First-principles data

When hexagonal Y₇P₃ (P6₃mc) is calculated with r2SCAN+rVV10, the number of 4d electrons per yttrium atom in filled states is 2.1, the normalized first moment of the occupied Y 4d projected density of states about EF is -1.83 eV, the number of 3p electrons per phosphorus atom in filled states is 3.9 and the normalized first moment of the occupied P 3p projected density of states about EF is -3.57 eV. We ran DFT (r2SCAN) on tetragonal RuAlBiO₆ (P4₂nm) and found that its average spin moment ms per Ru site including the moments it induces is 2 Bohr magnetons.